| Compound | System | Method | Remark | Result |
|---|---|---|---|---|
| reaction Pt(CH3)2(CO)2* → Pt(CH3)(CO)2* + CH3* on Si-terminated PtSi(011) (axes b < a < c) precovered with 3.8 N(CH3)2 per nm² | cell cross-section 1.58 nm^2 | harmonic transition-state theory on rev-vdW-DF2 | this method missed its lab check on clean surfaces' barriers; may be too fast, as any rise to the separated fragments isn't counted | 200 °C forward rate constant, log10(k/s⁻¹) 8.3; 300 °C forward rate constant, log10(k/s⁻¹) 9.1; 400 °C forward rate constant, log10(k/s⁻¹) 9.7; log10 of the probability of reaction per impinging gas molecule at 300 °C, provided the layer does not block it -4.4 |
| adsorbate-free Co (0001) facet | O atom (in Cl3OW; bonded to W, and to Co of the surface) of reacted WOCl4 (split into Cl3OW (on Co) and Cl (on Co)), at a coverage of 1.19/nm² | PBEsol ΔSCF on r2SCAN+rVV10 geometries | not checked against measurements; other products may be lower | ΔBE(O 1s) vs. O bonded to W in WOCl4(g) (adsorbate-free surface work function Φ added) -3.28 eV |
| pre-reaction complex of the gas-phase ligand exchange GaH(CH3)2 + AlH3 → GaH2(CH3) + AlH2(CH3) | singlet state | ωB97X-D3(BJ) | - | r(Ga–C) of the scissile bond 1.96 Å; Ga-C Mayer bond order (bond broken by the reaction) 1.07; r(Al–H) of the scissile bond 1.73 Å; Al-H Mayer bond order (bond broken by the reaction) 0.52; d(Ga–H) for the bond formed by the reaction 1.77 Å; Mayer bond index of the Ga-H bond that the reaction creates 0.41 |
| Ir(PF3)4* on N-precovered Ir(111), 3.7 N nm⁻² | cell cross-section 1.61 nm^2 | RPBE//rev-vdW-DF2 | the same calculation in rev-vdW-DF2 missed its lab check on clean surfaces; an adsorbed state may be short-lived; it binds differently on the clean surface | ΔΔE_ads vs. clean surface (positive = weaker binding) -0.07 eV |